Within HSE06 hybrid DFT, orthorhombic CdCaBaPAs (Cmc21) is found to have a calculated E_gap of 1.53 eV.
Within TM, a (100)-oriented film of Ni3Ru4 (around 8 Å thick, {221} surface in the parent cubic setting) is found to have a calculated E_gap of 0.00 eV.